According to r2SCAN+rVV10, H on Sb's site in AlSb (F-43m) has a minimum H–Al interatomic distance in charge state -2 of 1.68 Å and a H displacement from the ideal lattice site, charge state -2 of 1.34 Å.

According to TASK, a Ge vacancy near the interface of SiO2 on relaxed Si0.75Ge0.25(001) (7.9 Å into the Si0.75Ge0.25 from interface 1, at a site bonded to 1 Ge + 3 Si) (remark: one site in one model; not converged with the cell's size; the same calculation in HSE06 missed its lab check) has a (-1/-2) charge transition level above the VBM of Si0.75Ge0.25 of 0.69 eV.

At the binary-encounter-Bethe (BEB) theory on Hartree-Fock orbitals with an ωB97M-V threshold level, gaseous GaCl(NMe3) (name: chloro(trimethylamine)gallium) (remark: not checked against measurements) shows a total ionisation cross section σ_ion for 70 eV electrons of 16.8 Å², a total ionisation cross section σ_ion for 100 eV electrons of 16.3 Å², a total ionisation cross section σ_ion for 200 eV electrons of 13.0 Å², a total ionisation cross section σ_ion for 500 eV electrons of 7.74 Å² and a total ionisation cross section σ_ion for 1000 eV electrons of 4.76 Å².

According to r2SCAN+rVV10//rev-vdW-DF2, the reaction CH2OH* → CHOH* + H* on Ir(211) (remark: the same calculation in rev-vdW-DF2 missed its lab check; no saddle, as the path falls straight to the products) has a forward barrier on the proposed reaction coordinate, measured from the adsorbed reactant of 0.17 eV.

According to r2SCAN+rVV10, Mg-doped monoclinic HfO2 (P21/c) with Mg on 3.12% of cation sites and charge-compensating vacancies on 1.56% of O sites (epitaxial constraint: polar phase (001), biaxial strain +3%, orientation of lowest energy for this phase, 1 SQS, Hf31MgO63) (remark: not checked against measurements) has a mean static dielectric constant at fixed strain of 17.4, a clamped static ε⊥ with the long axis and the twofold axis in-plane of 19.1, a mean high-frequency relative permittivity of 4.49, a lowest eigenvalue of the clamped static dielectric tensor of 14.9, an intermediate principal value of the clamped static dielectric tensor of 18.2 and a highest principal static relative permittivity at constant strain of 19.2.

According to rev-vdW-DF2, C2H6* → C2H5* + H* on N/Ti-terminated TiN(100) has a length of the breaking C-H bond in the transition state of 1.61 Å, a TS imaginary mode frequency with a frozen slab (absolute value) of 594 cm^-1, a net QTAIM charge on the adsorbate in the transition state of -0.14 e and a ΔE_ZPE‡ for the forward reaction of -0.13 eV.

According to PBEsol on HSE06 geometries, Mn incorporated on the In sublattice in c-In2O3 (charge +1, spin 3/2, on the In site with 6 O at a mean 2.18 Å, about S6 symmetry, nucleus: In with 6 O at 2.11 to 2.22 Å, 3.82 Å from the atom with the most spin, mean of 6 alike) (remark: the isotropic part lacks core polarization) has an A_iso(¹¹⁵In) of 11.8 MHz and a ¹¹⁵In dipolar hyperfine coupling T (A∥ = A_iso + 2T) of 0.54 MHz.

According to ωB97M-V//ωB97X-D3(BJ), the gas-phase dissociative electron attachment e⁻ + HfCp2Me → HfCp2⁻ + CH3 (remark: not checked against measurements) has an Eth (thermochemical, 0 K) of 3.21 eV.

According to rev-vdW-DF2, surface-bound SiBr2I on (10-11)-oriented hexagonal MoSi2 with silicon termination (remark: the surface itself rearranges; some starts fell apart, so it may be short-lived) has a q_Bader(ads) of -0.32 e, a work-function difference between the surface with and without the adsorbate, one adsorbate per 1.07 nm² of -0.26 eV and a largest harmonic frequency of the adsorbed species of 414 cm^-1.

At the HSE06 hybrid DFT level, LaRh2Si2 (I4/mmm) (r2SCAN structure) shows an a-axis ρ₀λ figure of merit in the constant-mean-free-path approximation of 25.0 ×10⁻¹⁶ Ω m², a (ρ₀λ)_c, constant mean free path of 11.3 ×10⁻¹⁶ Ω m² and a product of bulk resistivity and electron mean free path ρ0λ (constant λ, conductivity averaged over directions) of 17.8 ×10⁻¹⁶ Ω m².

According to rev-vdW-DF2, atomic H adsorbed on Ru(0001) precovered with 2.5 chd per nm² (1.59 nm² cell, chd: 1,3-cyclohexadiene) (remark: this method missed its lab check on clean surfaces) has an energy of formation from H2(g) of -0.50 eV.

According to LAK on r2SCAN geometries, an O atom (bonded to 1 In and 3 Zn; 3.56 Å from the defect) at an O vacancy (charge +2; the missing O was bonded to 1 In, 1 Ga and 1 Zn; nearest metals In at 2.3 Å, Zn at 2.4 Å, Ga at 2.8 Å, In at 3.1 Å and Ga at 3.4 Å) in amorphous InGaZnO4 with a low mass density of 5.24 g cm⁻³ (remark: such values missed their lab check; a learned potential made the glass) has an electric quadrupole coupling constant C_Q of the O-17 nucleus of 3.19 MHz.

According to r2SCAN+rVV10, MeOH adsorbed on amorphous SiO2 with 4.1 OH per nm² (coverage 0.69 per nm², intact) (remark: one small patch, and a learned potential made the glass; the surface is metastable, as it has a lower form) has a d_min(H···O) for O-H···O hydrogen bonds donated by the surface of 1.61 Å, a largest change in d(C–O) from the free to the adsorbed molecule of 0.011 Å, a largest change in d(O–H) from the free to the adsorbed molecule of 0.011 Å and a largest change in d(C–H) from the free to the adsorbed molecule of -0.003 Å.

According to harmonic transition-state theory on optB88-vdW//rev-vdW-DF2, the reaction CH2N* → CH2* + N* on Si-terminated PtSi(011) (axes b < a < c) (remark: the same calculation in rev-vdW-DF2 missed its lab check on barriers; the surface itself rearranges; a lower minimum than the products' lies just after the saddle; a much lower path may exist) has a log10 kb (s⁻¹ per site, unit coverages) at 300 °C of 4.6.

According to r2SCAN+rVV10, HF/AlN(10-10) (4.3 molecules nm⁻² adsorbed on the clean surface) (0.93 nm² supercell) (remark: from a provisional projection) has a mean F-Al ICOHP for added fluorine bonded to 1 Al of -7.62 eV and an average covalent bond order ICOBI between F and Al for newly added F bonded to 1 Al of 0.61.

At the ωB97M-V//ωB97X-D3(BJ) level, the gas-phase reaction Hf(CH3O)(MeCp)2(CH3) + cyclo[OSiH2OSiH2] → Hf(OSiH2OSiH2CH3)(CH3O)(MeCp)2 (second reactant: a molecular model of a siloxane ring of two Si; surface modeled: silica) (remark: not checked against measurements) shows a ΔH‡ (298 K, singlet path, vs. separated reactants) of 19.2 kJ mol⁻¹.

According to r2SCAN+rVV10//rev-vdW-DF2, the reaction CH3C(N)CHO* → CH3C(CH)N* + O* on Cu(111) (remark: the same calculation in rev-vdW-DF2 missed its lab check) has an Ea from the adsorbed reactant of 1.93 eV.

According to r2SCAN on r2SCAN+rVV10 geometries, an unsupported 8-cation-layer HfO2 (011) slab cleaved from the monoclinic P21/c phase (2 F in place of one O, substitution density 1 per 37 Å² on each surface) (remark: not checked against measurements) has a surface energy γ (mean of both faces, relative to the crystal and free HF and H2O at 0 K) of 0.28 J m⁻², a relative energy ΔE with the bulk m-phase (P21/c) and isolated HF and H2O at 0 K as reference states of 79.9 meV per cation, a surface reaction energy for HF on the bare film, per O swapped for 2 F with H2O eliminated (negative if downhill) of -3.436 eV and a magnitude of the vacuum potential step across the slab of 0.00 eV.

According to detailed balance with unit sticking on RPBE//rev-vdW-DF2, AlH2I adsorbed on Al/Ir-terminated IrAl(110) (remark: the same calculation in rev-vdW-DF2 missed its lab check on binding energies; a bond is so stretched that an adsorbate may be little more than its pieces) has a log10 of the desorption rate constant in s⁻¹ at 200 °C of -15.4, a log10 of the desorption rate constant in s⁻¹ at 300 °C of -9.9 and a log10 of the desorption rate constant in s⁻¹ at 400 °C of -6.0.

At the rev-vdW-DF2 level, a bilayer heterostructure of H-WSTe atop MoSe2 (stacking sequence AbA CaC, Te-W-S with Te at the interface) (stacking listed bottom to top, anions in uppercase, layers strained to a common in-plane lattice constant) (remark: not checked against measurements; sensitive to the choice of valence shells) shows an energy measured from that of the AbA BcB registry of -9.82 meV per unit cell and a vertical distance between the nearest atomic planes of adjacent layers of 3.326 Å.

At the rev-vdW-DF2 on r2SCAN+rVV10 geometries level, the reaction Si-C + NH3 → Si-NH2 + H-C of one molecule with one Si-C bond in amorphous SiOCN (hydrogen content 11 at.%, cell composition Si40O40N18C10H14) (at one 1.89 Å bond picked for a low transition state, with the attacked Si bonded to 2 O, 1 N and 1 C, and the leaving C to 2 H and 2 Si at angles of 101°, 111° and 118° to the bond) (remark: the same calculation in r2SCAN+rVV10 missed its lab check on reaction energies; the glass is a bond-switching model) shows a reaction energy ΔE referenced to the isolated molecule and the bare glass, negative if favorable of -0.81 eV.

At the r2SCAN with semicore states level, a Ga atom (bonded to 4 O at 1.82 to 1.88 Å) in amorphous In-Ga-Zn oxide (In:Ga:Zn = 2:1:2) (defect-free, quenched sample 4) (remark: such values missed their lab check; a learned potential made the glass; the sign means little, as η is near 1) shows a nuclear quadrupole coupling constant C_Q of ⁷¹Ga of -13.4 MHz.

According to dielectric-dependent range-separated hybrid r2SCAN, a single-atom S adsorbate on the Se face of unsupported Janus 2H MoSSe monolayer (remark: a charge is only barely stable) has a ground-state charge for electron chemical potential at midgap of 0.00 e, a highest stable charge state of 0.00 e and a lowest accessible stable charge state q of -1 e.

At the ωB97M-V//ωB97X-D3(BJ) level, the gas-phase dissociation CFBrI2⁻ → CBrI2⁻ + F (remark: not checked against measurements) shows a ΔE_diss(0 K) of 3.77 eV.